Calculated properties

A surface Ru atom (bonded to 9 Ru, and to Cl of the adsorbate; level with the adsorbate-free surface's top heavy atom; one of 4 alike) beside intact adsorbed WCl5 on Ru(0001) (clean surface) (coverage 0.99 × 10¹⁴ cm⁻²) was studied in r2SCAN ΔSCF on r2SCAN+rVV10 geometries (remark: its lab check passed, but had no case like this; at best metastable, as a reacted form is lower), where its Ru 3d5/2 binding energy (referenced to the Fermi level, calibrated to one measured line) equals 279.64 eV, its Ru 3d5/2 relative binding energy (substrate line set to zero) equals -0.36 eV, its initial-state contribution to the Ru 3d5/2 core-level shift relative to the substrate peak equals -0.30 eV and its relaxation contribution to the Ru 3d5/2 chemical shift with respect to the substrate peak equals -0.06 eV.